Task: estimate the HSE06 ΔSCF on r²SCAN+rVV10 geometries result for a C atom (in C6H17HfN2O; bonded to 3 H and N; 3.1 Å above the adsorbate-free surface's top heavy atom) of the adsorbed product of the step O-Hf(NEtMe)3* + H2O → O-Hf(NEtMe)2(OH)* + HNEtMe (earlier: Hf(NEtMe)4 binds at O-H and loses NEtMe as HNEtMe) on (101) face of alpha-cristobalite SiO₂ carrying 4.9 hydroxyls per square nanometre as single silanols (at a coverage of 0.61/nm²) (remark: not checked against measurements; the product may have lower forms).
Answer: core-level C 1s binding-energy shift (relative to C bonded to 3 H and N in gaseous Hf(NEtMe)4) 0.33 eV